DFT results

HSE06 on r2SCAN geometries predicts that a Ga atom (bonded to 4 O at 1.82 to 1.89 Å) (the 2nd highest in coupling of 4 such) in a-In-Ga-O (cation ratio In:Ga = 1:5) (quenched, defect-free, sample ID 4) (remark: such values missed their lab check; a learned potential made the glass) has a ⁷¹Ga quadrupolar coupling constant C_Q of 14.4 MHz. HSE06 on r2SCAN geometries predicts that a Ga atom (bonded to 4 O; 3.01 Å from the defect) at an O vacancy holding one H (charge +1; as H on metal; the missing O was bonded to 3 Ga; nearest metals Ga at 1.7 Å, Ga at 1.9 Å, Ga at 2.3 Å, Ga at 3.0 Å and Ga at 3.7 Å) in amorphous-phase Ga2O3 (remark: such values missed their lab check; a learned potential made the glass) has a ⁷¹Ga quadrupolar coupling constant C_Q of 15.0 MHz.